(101) surface of α-cristobalite SiO$_{2}$ with 4.9 Q³ silanols per nm², reaction O-H* + Si(OEt)4 + H2O → O-Si(OEt)3* + EtOH + H2O (first ligand exchange), 1.63 nm² surface cell / HSE06-D3(BJ)//r²SCAN+rVV10 / calculated thin-slab band gap including surface states before the reaction: 7.75 eV / highest occupied orbital energy E$_{HOMO}$ of the unreacted slab (vacuum level at zero): -9.20 eV / vacuum-referenced LUMO level of the slab prior to the reaction: -1.44 eV / calculated band gap of the thin slab at the transition state (surface states included): 6.10 eV / calculated electronic gap of the thin slab model with its surface states following the reaction and release of any volatile product: 7.15 eV / E$_{HOMO}$ (slab, vs. vacuum, after reaction, any gas product removed): -7.93 eV